DFT results

Rb2PdO2 (space group Cmc21), (010) face, 11.2 Å thin film | PBEsol | electron affinity: 1.59 eV
SrWO4 (space group Cmc21), (010) face, 14.5 Å thin film | mBEEF | electron affinity: 4.40 eV
LiCl, (110) film, about 12 Å thick | LDA | electron affinity: 2.23 eV
WMoS2Se2, sheet | PBEsol (remark: doubtful) | electron affinity: 4.25 eV